a free-standing (10-10) film of 6 cation layers cut from wurtzite (P63mc) AlN, 2×1 cell, with 1 H2O taken up on each face per 31 Å² cell
functional: LDA on r²SCAN+rVV10 geometries
remark: not checked against measurements
energy with respect to bulk wurtzite (P63mc) and gas-phase H2O at 0 K: 69.0 meV per cation

isolated ZnO(11-20) slab of 10 cation planes built from the P6_3mc wurtzite phase, H2O uptake: 3 per 29 Å² per face
functional: PBEsol on r²SCAN+rVV10 geometries
remark: not checked against measurements
energy with respect to bulk wurtzite (P63mc) and gas-phase H2O at 0 K: -119.7 meV per cation

isolated GaN(10-10) slab of 6 cation planes built from the P6_3mc wurtzite phase, 2×1 supercell, 1 H2O adsorbed on each surface per 33 Å² cell
functional: r²SCAN on r²SCAN+rVV10 geometries
remark: not checked against measurements
energy with respect to bulk wurtzite (P63mc) and gas-phase H2O at 0 K: 106.5 meV per cation